DFT-PBEsol gives MgCdSTe (P3m1) (-0.5% uniaxial strain along [0001]) a volume of 28.5 Å³ per atom.
DFT-PBEsol predicts that AlIn₂N₃ (Imm2, No. 44) has a volume of 13.6 Å³ per atom.
DFT-PBEsol gives Sn₃Bi₂Se₆ (P-31m, No. 162) a volume of 28.6 Å³ per atom.
DFT-r2SCAN predicts that ScHf3Zr2 (P-62m) has a volume of 22.9 Å³ per atom.
DFT-PBEsol gives LaPt₄Al₃ (R-3m, No. 166) (+1.5% isotropic strain within the (11-20) plane) a volume of 17.7 Å³ per atom.
PET-OMat-S (machine-learned potential) gives MnGa (P213) a volume of 14.0 Å³ per atom.
DFT-r2SCAN predicts that Ta₃Cr (P4/mmm, No. 123) (+2% isotropic strain within the (100) plane) has a volume of 16.7 Å³ per atom.
DFT (LDA) gives ScRhCu₂ (P4/mmm, No. 123) a volume of 13.3 Å³ per atom.